Calculated properties

Calculations on CdZn5SSe5 in P3m1 (-2.4% uniaxial strain along [11-20], other dimensions held) with DFT (LDA) yield a theoretical bandgap energy of 1.15 eV.
With MN12-SX, we obtain for carbon tetrafluoride phase II (at 8 GPa) a theoretical bandgap energy of 13.20 eV.
Calculations on triclinic C1 Ge4 Si1 Sn4 in P1 (+1% biaxial strain in the (001) plane, other dimensions held) with DFT-HSE06 yield a theoretical bandgap energy of 0.22 eV.
Calculations on orthorhombic Cu1 Zn7 in Fmmm (-4.5% biaxial strain in the (010) plane, other dimensions held) with DFT-PBEsol yield a theoretical bandgap energy of 0.00 eV.
With DFT-r2SCAN, we obtain for cubic Fe1 Ga1 Mn1 V1 in F-43m (+2.4% uniaxial strain along [111]) (remark: doubtful) a theoretical bandgap energy of 0.00 eV.
Calculations on triclinic C10H8Br2Cl2N2Pd in P-1 (at 0.5 GPa) with TASK yield a theoretical bandgap energy of 2.92 eV.
Calculations on rhombohedral As2 C3 Ta5 in R-3m (on the lattice of Ta5C3P2) with DFT-HSE06 yield a theoretical bandgap energy of 0.00 eV.
With DFT-r2SCAN, we obtain for rhombohedral Ge3 Pb2 Se5 in R-3m a theoretical bandgap energy of 0.23 eV.
With HISS+SOC, we obtain for orthorhombic ordered K0.2Na0.8Cl in Immm a theoretical bandgap energy of 6.97 eV.
With mBJ, we obtain for tetragonal Al2 Ca1 O6 Zr1 in P4/mmm (on the lattice of SrAl2ZrO6) a theoretical bandgap energy of 2.51 eV.
With DFT-r2SCAN, we obtain for tetragonal Ba1 Pb3 Pt1 in I4mm a theoretical bandgap energy of 0.00 eV.
Calculations on tetragonal Hg1 S4 Sn1 Zn2 in I-42m (-3% biaxial strain in the (001) plane) with DFT-HSE06 yield a theoretical bandgap energy of 1.81 eV.
With DFT-r2SCAN, we obtain for Ta2Cr2AlC3 in P63/mmc (-0.5% biaxial strain in the (0001) plane) a theoretical bandgap energy of 0.00 eV.
With GW (G0W0@HSE06), we obtain for monoclinic K1 O1 Tl1 in C2/m (-3.6% uniaxial strain along [010], other dimensions held) a theoretical bandgap energy of 2.39 eV.
Calculations on zinc aluminate spinel (+1% uniaxial strain along [110]) with DD-r2SCANH yield a theoretical bandgap energy of 7.43 eV.
Calculations on hexagonal Ga2 Hf6 Ir1 in P-62m (at 8 GPa) with DFT-HSE06 yield a theoretical bandgap energy of 0.00 eV.
With SG4, we obtain for monoclinic Pt1 Se3 Sn1 Te3 Zr1 in Cm a theoretical bandgap energy of 0.00 eV.
With DFT-r2SCAN, we obtain for triclinic Ga1 S2 Se4 Y3 in P1 a theoretical bandgap energy of 2.02 eV.
With r2SCAN+D3(BJ), we obtain for GaB3N4 in Imm2 a theoretical bandgap energy of 1.93 eV.
Calculations on Cd4Hg2SeSTe4 in C222 (+0.5% biaxial strain in the (001) plane) with DFT-HSE06 yield a theoretical bandgap energy of 0.73 eV.
With WC, we obtain for orthorhombic Ga3 In1 P2 Sb2 in Cmm2 (P1 order) a theoretical bandgap energy of 0.00 eV.
Calculations on tetragonal ordered Cd0.5Hg0.5S in P4/mmm with DFT-PBEsol yield a theoretical bandgap energy of 0.00 eV.
With DFT-HSE06, we obtain for trigonal O6 Ra1 Sb2 in P-31m a theoretical bandgap energy of 4.60 eV.
Calculations on orthorhombic Cu7 Pd2 Sn3 in Imm2 with optB86b-vdW yield a theoretical bandgap energy of 0.00 eV.
Calculations on rhombohedral Cu1 Ir2 Li1 O6 in R3 with DFT (LDA) yield a theoretical bandgap energy of 0.00 eV.
With TM, we obtain for orthorhombic As4 La1 Y3 in Cmmm a theoretical bandgap energy of 0.00 eV.
With BEEF-vdW, we obtain for trigonal As2 Ca1 La1 Pd2 in P-3m1 (-1.5% biaxial strain in the (0001) plane) a theoretical bandgap energy of 0.00 eV.
With HSEsol, we obtain for pyrite-type PbO2 in Pa-3 a theoretical bandgap energy of 0.00 eV. Experiment gives PbO2 (β, P42/mnm) an optical gap of 1.7 eV.
Calculations on triclinic C4H12F4O2S2Ge2 in P-1 (at 4.5 GPa) with optB88-vdW yield a theoretical bandgap energy of 4.06 eV.
With DFT-HSE06, we obtain for monoclinic Al1 Ga2 O6 Sc1 in C2/m a theoretical bandgap energy of 3.61 eV.
Calculations on orthorhombic S2 Se1 Te1 Ti2 in Pmc2_1 (on the lattice of Sn2S2TeSe) with HSE06+D3(BJ) yield a theoretical bandgap energy of 0.56 eV.
With SCAN, we obtain for hexagonal Mg1 Pb1 S1 Se1 in P-6m2 (+0.8% biaxial strain in the (0001) plane) a theoretical bandgap energy of 1.05 eV.